## ZrSn2S6, two-dimensional (2D) nanosheet, on the lattice of TiSn2S6
PBE results
average nearest-neighbor distance: 2.561 Å
vertical distance between the top and bottom atoms: 3.044 Å
⟨d_NN⟩ (Zr site, 6-fold coordination): 2.575 Å

## YbZn2Sb2 (P-3m1), on the lattice of YbMg2Sb2
PBEsol results
average nearest-neighbor distance: 2.876 Å
⟨d_NN⟩ (Zn site, 4-fold coordination): 2.786 Å

## monoclinic CoNiSb6 (No. 12), +2% biaxial strain in the (001) plane, other dimensions held
PBE results
average nearest-neighbor distance: 2.584 Å
shortest Sb nearest-neighbour distance: 2.564 Å
maximum distance from Sb to its first-shell neighbors: 2.623 Å

## rhombohedral Sb2S3 (No. 166), +1.5% biaxial strain in the (0001) plane, other dimensions held
PBE+D3(BJ) results
average nearest-neighbor distance: 2.720 Å
shortest Sb nearest-neighbour distance: 2.679 Å
maximum distance from Sb to its first-shell neighbors: 2.887 Å

## Mn2TiO4 (Fd-3m), on the lattice of Fe2TiO4
PBEsol results
average nearest-neighbor distance: 1.911 Å
⟨d_NN⟩ (Mn site, 6-fold coordination): 2.088 Å

## cubic ZrMn2 (No. 227), on the lattice of ZrZn2
PBE results
average nearest-neighbor distance: 2.767 Å
⟨d_NN⟩ (Mn site, 6-fold coordination): 2.617 Å

## NbMoSSe3 (P3m1), +2% uniaxial strain along [1-100], other dimensions held
PBE+D3(BJ) results
average nearest-neighbor distance: 2.522 Å
shortest Se nearest-neighbour distance: 2.546 Å
maximum distance from Se to its first-shell neighbors: 2.586 Å

## monoclinic Tl2Y2S3O (No. 6), on the lattice of K2Y2S3O
r2SCAN results
average nearest-neighbor distance: 2.621 Å
avg. 1NN shell distance (Tl site): 3.070 Å

## Sn3SSe2 (Immm), on the lattice of Pb3SSe2
r2SCAN results
average nearest-neighbor distance: 3.028 Å
⟨d_NN⟩ (Sn site, 6-fold coordination): 3.056 Å

## orthorhombic NaMgVO4 (No. 63), +2% uniaxial strain along [001], other dimensions held
PBEsol results
average nearest-neighbor distance: 1.833 Å
shortest V nearest-neighbour distance: 1.685 Å
maximum distance from V to its first-shell neighbors: 1.751 Å

## InGaSe3 (R-3c), on the lattice of InAlSe3
PBE results
average nearest-neighbor distance: 2.578 Å
⟨d_NN⟩ (Ga site, 6-fold coordination): 2.588 Å

## orthorhombic FeB (No. 62), +1% uniaxial strain along [001], other dimensions held
PBEsol results
average nearest-neighbor distance: 1.958 Å
shortest Fe nearest-neighbour distance: 2.120 Å
maximum distance from Fe to its first-shell neighbors: 2.144 Å

## monoclinic InScAl4N6 (No. 8), on the lattice of InGaAl4N6
PBEsol results
average nearest-neighbor distance: 1.904 Å
⟨d_NN⟩ (Sc site, 4-fold coordination): 2.037 Å

## MoS2, two-dimensional (2D) nanosheet, +1.6% uniaxial strain in its plane, at right angles to a shortest lattice vector, other dimensions held
PBEsol results
average nearest-neighbor distance: 2.393 Å
vertical distance between the top and bottom atoms: 3.100 Å
shortest Mo nearest-neighbour distance: 2.393 Å
maximum distance from Mo to its first-shell neighbors: 2.404 Å

## w-BN (No. 186), +3% biaxial strain in the (0001) plane, other dimensions held
PBE results
average nearest-neighbor distance: 1.582 Å
shortest N nearest-neighbour distance: 1.582 Å
maximum distance from N to its first-shell neighbors: 1.607 Å

## trigonal Cd3ZnSe2Te2 (No. 156), -4.5% uniaxial strain along [0001], other dimensions held
PBE results
average nearest-neighbor distance: 2.638 Å
shortest Zn nearest-neighbour distance: 2.441 Å
maximum distance from Zn to its first-shell neighbors: 2.624 Å

## Cu2BrI (Pmc21), on the lattice of Cu2ClI
PBE results
average nearest-neighbor distance: 2.470 Å
⟨d_NN⟩ (Br site, 4-fold coordination): 2.449 Å

## ZrTaW4N6 (P3m1), +1.5% biaxial strain in the (0001) plane, other dimensions held
PBEsol results
average nearest-neighbor distance: 2.174 Å
shortest Ta nearest-neighbour distance: 2.217 Å
maximum distance from Ta to its first-shell neighbors: 2.221 Å

## rhombohedral ScTe2Sb3Se (No. 160), on the lattice of ScTe2Bi3Se
PBE+D3(BJ) results
average nearest-neighbor distance: 2.924 Å
avg. 1NN shell distance (Sb site): 3.376 Å

## tetragonal TlAlSb2 (No. 115), on the lattice of InAlSb2
PBEsol results
average nearest-neighbor distance: 2.707 Å
⟨d_NN⟩ (Tl site, 4-fold coordination): 2.827 Å

## tetragonal ordered PbS0.2Te0.8 (No. 139), +1.12% shear strain between [001] and [100]
PBE results
average nearest-neighbor distance: 3.153 Å
shortest S nearest-neighbour distance: 2.980 Å
maximum distance from S to its first-shell neighbors: 3.241 Å

## Hg4GaVO8 (F222), +3.6% shear strain between [001] and [010]
PBE+D3(BJ) results
average nearest-neighbor distance: 1.888 Å
shortest O nearest-neighbour distance: 1.722 Å
maximum distance from O to its first-shell neighbors: 2.076 Å

## trigonal CoPdCu (No. 164), +1.5% biaxial strain in the (0001) plane, other dimensions held
PBEsol results
average nearest-neighbor distance: 2.568 Å
shortest Cu nearest-neighbour distance: 2.517 Å
maximum distance from Cu to its first-shell neighbors: 2.650 Å

## monoclinic CoNi2Cu (No. 10), -3.6% biaxial strain in the (010) plane, other dimensions held
PBEsol results
average nearest-neighbor distance: 2.364 Å
shortest Ni nearest-neighbour distance: 2.364 Å
maximum distance from Ni to its first-shell neighbors: 2.442 Å